Computed values

compound & symmetry & method & shortest I–O distance [angstrom] & shortest I–F distance [angstrom] & shortest Tl–F distance [angstrom] \\
\hline
TlIO2F2 & Pca21 & DFT (r2SCAN) & 1.79 & 2.01 & 2.77 \\